DFT results

Calculations on CdHg4SeTe4 (R3m) with Stillinger-Weber (force field) yield a G_H of 16.21 GPa, an isotropic Young's modulus in the Voigt–Reuss–Hill (VRH) scheme of 43.33 GPa, a c11 of 67.96 GPa, a c12 of 33.57 GPa, a c13 of 30.79 GPa and a c33 of 70.13 GPa.